Computed values

Compound	Symmetry	Functional	Remark	Formation enthalpy [eV atom⁻¹]
AgTa3	P2/m	PET-OMAD-S (machine-learned potential)	-	0.23
ZrGeSi4N8	R3m	PET-OMAD-S (machine-learned potential)	-	-0.89
Ga4Cu4NiAu	P4mm	r2SCAN meta-GGA	doubtful: it includes the strain energy of another functional's geometry	0.00
MoRuN	P4/nmm	MACE-MPA-0 (machine-learned potential)	doubtful: it relaxed to a cell whose proportions differ from the given one's by over 8%	0.32